First-principles data

OH-terminated amorphous SiO2 (4.1 OH nm⁻²), reaction O-H* + Mo(MeCp)(CO)2(NO) → O-Mo(CO)2(NO)* + MeCpH (Mo(MeCp)(CO)2(NO) = dicarbonyl(methylcyclopentadienyl)(nitrosyl)molybdenum) at a full inhibitor layer of acetic acid (bound by AcOH + OH* → C2H3O2* + H2O; 3.4 per nm²), less one molecule per cell,, 1.45 nm² periodic slab model; optB88-vdW//r²SCAN+rVV10 (remark: not checked against measurements; a higher saddle may lie on the way; an unconfirmed saddle; one patch of a glass that a learned potential made; the slab has a lower form); transition-state energy (relative to the separated reactants) 0.61 eV; activation barrier (from the adsorbed state) 1.55 eV; shift of the transition-state energy by the inhibitor (inhibited less uninhibited surface, each at its best site) 0.18 eV